Simulation summary

hexagonal Ag3 La5 in P63/mcm, No. 193
functional: r²SCAN
interband part of Im ε(ω) at a photon energy of 0.5 eV: 98
interband part of Im ε(ω) at a photon energy of 0.75 eV: 64
interband part of Im ε(ω) at a photon energy of 1 eV: 44
interband part of Im ε(ω) at a photon energy of 1.25 eV: 35
interband part of Im ε(ω) at a photon energy of 1.5 eV: 28
interband part of Im ε(ω) at a photon energy of 2 eV: 15

rhombohedral Cu1 S8 Ti4 in R-3m, No. 166
functional: r²SCAN
interband part of Im ε(ω) at a photon energy of 0.5 eV: 2.6
interband part of Im ε(ω) at a photon energy of 0.75 eV: 6.0
interband part of Im ε(ω) at a photon energy of 1 eV: 11
interband part of Im ε(ω) at a photon energy of 1.25 eV: 10
interband part of Im ε(ω) at a photon energy of 1.5 eV: 7.7
interband part of Im ε(ω) at a photon energy of 2 eV: 11

rhombohedral Ca2 Ni1 Rh1 in R3m, No. 160
functional: r2SCAN+rVV10
interband part of Im ε(ω) at a photon energy of 0.5 eV: 30
interband part of Im ε(ω) at a photon energy of 0.75 eV: 26
interband part of Im ε(ω) at a photon energy of 1 eV: 25
interband part of Im ε(ω) at a photon energy of 1.25 eV: 17
interband part of Im ε(ω) at a photon energy of 1.5 eV: 14
interband part of Im ε(ω) at a photon energy of 2 eV: 16

orthorhombic Pt1 Y1 Zn1 in Pnma, No. 62
functional: r²SCAN
interband part of Im ε(ω) at a photon energy of 3 eV: 10
interband part of Im ε(ω) at a photon energy of 5 eV: 6.1

monoclinic Ir3 Zn7 in C2/m, No. 12
functional: r²SCAN
interband part of Im ε(ω) at a photon energy of 0.5 eV: 64
interband part of Im ε(ω) at a photon energy of 0.75 eV: 39
interband part of Im ε(ω) at a photon energy of 1 eV: 33
interband part of Im ε(ω) at a photon energy of 1.25 eV: 27
interband part of Im ε(ω) at a photon energy of 1.5 eV: 24
interband part of Im ε(ω) at a photon energy of 2 eV: 15

orthorhombic Ag4 Dy3 Sn4 in Immm, No. 71
functional: r²SCAN
interband part of Im ε(ω) at a photon energy of 3 eV: 20
interband part of Im ε(ω) at a photon energy of 5 eV: 7.2

orthorhombic Pd1 Se2 Tl2 in Pbam, No. 55
functional: r2SCAN+rVV10
interband part of Im ε(ω) at a photon energy of 3 eV: 12
interband part of Im ε(ω) at a photon energy of 5 eV: 7.3

tetragonal In2 Mg1 Sr3 in P4/mmm, No. 123
functional: r²SCAN
interband part of Im ε(ω) at a photon energy of 3 eV: 5.3
interband part of Im ε(ω) at a photon energy of 5 eV: 3.0